Calculated properties

At the r2SCAN+D4 level, the neutral O vacancy (next to 6 Zn) in ordered Mg0.25Zn0.75O (space group No. 11) (32-atom cell, from the pure elements) shows a defect formation energy of 4.86 eV.
According to DFT (r2SCAN), the neutral As vacancy (site 3 of 5) in In7GaP3As5 (space group No. 1) (32-atom cell, from the pure elements) has a defect formation energy of 2.83 eV.
According to PET-OMAD-S (machine-learned potential), a neutral Pd vacancy in V6PdAl (space group Pm-3) (32-atom cell, from the pure elements) has a defect formation energy of 3.77 eV.
At the TM level, neutral O in an interstitial position in Cd3Se2Te (space group No. 119) (30-atom cell, from the pure elements) (remark: doubtful: it includes the strain energy of another functional's geometry) shows a defect formation energy of -0.14 eV.
According to DFT (r2SCAN), a neutral S vacancy (next to 6 Pb) in Pb4SnS4Se (space group C2/m) (30-atom cell, from the pure elements) has a defect formation energy of 2.40 eV.
According to hybrid DFT (HSE06), a neutral Ta-on-W antisite (next to 4 Ta, 1 V and 9 W) in TaVW4 (space group P4/mmm) (24-atom cell, from the pure elements) (remark: doubtful: it includes the strain energy of another functional's geometry) has a defect formation energy of 0.24 eV.
According to DFT-PBEsol, a neutral F self-interstitial in CsHPtF6 (space group No. 5) (36-atom cell, from the pure elements) has a defect formation energy of -0.99 eV.
At the r2SCAN+SOC level, the neutral Ge vacancy (next to 1 Ge, 2 Rh and 2 Ru) in lanthanum ruthenium rhodium germanide La2Ru3RhGe4 (space group No. 115) (30-atom cell, from the pure elements) (remark: doubtful: it includes the strain energy of another functional's geometry) shows a defect formation energy of 3.78 eV.
At the SevenNet-0 (machine-learned potential) level, the neutral Se vacancy (site 5 of 5) in Hf2TaSSe5 (space group No. 156) (36-atom cell, from the pure elements) (remark: doubtful: it includes the strain energy of another functional's geometry) shows a defect formation energy of 2.78 eV.
At the DFT-PBEsol level, the neutral Al vacancy (next to 4 As) in Al4NAs3 (space group No. 5) (48-atom cell, from the pure elements) shows a defect formation energy of 2.05 eV.
According to r2SCAN+SOC, the neutral La vacancy in La-Pt-Ag-Sn compound La2Pt3AgSn4 (space group No. 115) (30-atom cell, from the pure elements) (remark: doubtful: it includes the strain energy of another functional's geometry) has a defect formation energy of 4.38 eV.
At the DFT-PBEsol level, a neutral Ti self-interstitial in dititanium carbide (Ti2C) (space group No. 164) (27-atom cell, Ti-rich) shows a defect formation energy of 3.75 eV.
At the r2SCAN+D3(BJ) level, a neutral Pt vacancy in SnPtSe4 (space group P-3m1) (48-atom cell, from the pure elements) shows a defect formation energy of 3.45 eV.
At the BEEF-vdW level, the neutral W vacancy in tungsten molybdenum chromium nitride WMo2CrN4 (space group No. 187) (32-atom cell, from the pure elements) (remark: doubtful: it includes the strain energy of another functional's geometry) shows a defect formation energy of 0.53 eV.
At the MACE-MPA-0 (machine-learned potential) level, a neutral Al self-interstitial in lanthanum cadmium aluminum sulfide La3CdAlS7 (space group No. 173) (24-atom cell, from the pure elements) shows a defect formation energy of 1.92 eV.
According to r2SCAN+SOC, the neutral Tl vacancy (next to 5 K, 1 Na and 6 Tl) in K-Na-Tl compound K8Na3Tl13 (space group No. 166) (24-atom cell, from the pure elements) (remark: doubtful: it includes the strain energy of another functional's geometry) has a defect formation energy of 1.05 eV.
At the PET-OMat-S (machine-learned potential) level, the neutral Ag vacancy in Hf-Pd-Ag compound HfPd2Ag (space group No. 123) (32-atom cell, from the pure elements) shows a defect formation energy of 0.96 eV.
At the PET-OMat-S (machine-learned potential) level, the neutral Ru vacancy in Ru-Ir-Co compound RuIr3Co3 (space group No. 176) (28-atom cell, from the pure elements) shows a defect formation energy of 1.69 eV.
According to DFT-PBEsol, a neutral Al self-interstitial in orthorhombic YPdAl (24-atom cell, from the pure elements) has a defect formation energy of 2.05 eV.
At the DFT (LDA) level, neutral F in an interstitial position in GaB2As2Sb (space group No. 8) (30-atom cell, from the pure elements) (remark: doubtful: it includes the strain energy of another functional's geometry) shows a defect formation energy of -2.53 eV.
At the MACE-MPA-0 (machine-learned potential) level, the neutral Pd vacancy (next to 10 Pd and 2 Ti) in Ti-Pd compound TiPd8 (space group No. 139) (27-atom cell, Pd-rich) shows a defect formation energy of 1.40 eV.
At the DFT (r2SCAN) level, the neutral In vacancy in indium bismuth telluride In2BiTe (space group No. 166) (28-atom cell, from the pure elements) shows a defect formation energy of 0.88 eV.
At the DFT-PBEsol level, a neutral Al antisite on the Ru site in Ru-Co-Pt-Al compound Ru2CoPtAl4 (space group No. 65) (32-atom cell, from the pure elements) shows a defect formation energy of 1.23 eV.
At the DFT (r2SCAN) level, the neutral Pd vacancy in strontium palladium telluride SrPdTe (space group No. 194) (24-atom cell, from the pure elements) shows a defect formation energy of 0.00 eV.
At the DFT (r2SCAN) level, the neutral Br vacancy (site 2 of 2) in cesium copper tribromide (CsCuBr3) (space group No. 139) (30-atom cell, from the pure elements) shows a defect formation energy of 0.78 eV.
At the DFT-PBEsol level, the neutral Ga vacancy in rubidium gallium bismuth hydride RbGaBiH (space group No. 156) (36-atom cell, from the pure elements) (remark: doubtful) shows a defect formation energy of 1.27 eV.
At the DFT (LDA) level, a neutral Pb antisite on the Te site (next to 1 Mg, 2 Pb and 3 Sn) in magnesium lead tin telluride MgPbSn2Te4 (space group No. 10) (32-atom cell, from the pure elements) (remark: doubtful: it includes the strain energy of another functional's geometry) shows a defect formation energy of 1.67 eV.
According to PET-OMat-S+D3(BJ) (machine-learned potential), a neutral Si vacancy in MgZnSiO4 (space group Pmc21) (28-atom cell, from the pure elements) has a defect formation energy of 13.03 eV.
According to PET-OMat-S+D3(BJ) (machine-learned potential), a neutral As antisite on the Al site (site 2 of 2) in ordered AlAs0.25Sb0.75 (space group No. 121) (32-atom cell, from the pure elements) has a defect formation energy of 1.34 eV.
At the DFT (r2SCAN) level, a neutral vanadium antisite on the Ru site in V-Ru-Ir compound VRuIr6 (space group No. 123) (32-atom cell, from the pure elements) shows a defect formation energy of -2.07 eV.
At the hybrid DFT (HSE06) level, a neutral Sc antisite on the In site (site 3 of 3) in ordered Sc0.625In0.375N (space group No. 65) (32-atom cell, from the pure elements) (remark: doubtful: it includes the strain energy of another functional's geometry) shows a defect formation energy of -4.86 eV.
According to DFT (LDA), a neutral Sb-on-V antisite in VSbO5 (space group C2/c) (28-atom cell, from the pure elements) (remark: doubtful: it includes the strain energy of another functional's geometry) has a defect formation energy of 5.54 eV.